First-principles data

At the r²SCAN level, V3W4 (R-3) shows a DOS near EF (about ±0.4 eV) of 0.757 states/eV per atom.
At the PET-OMat-S (machine-learned potential) level, NbCo4Ge6 (I-42m) shows an isotropic shear modulus μ (Hill approximation) of 45.66 GPa, a Young's modulus E in the Hill approximation of 123.5 GPa, an elastic modulus C11 of 237.8 GPa, an elastic modulus C12 of 80.45 GPa, an elastic modulus C13 of 90.37 GPa and an elastic modulus C33 of 265.8 GPa.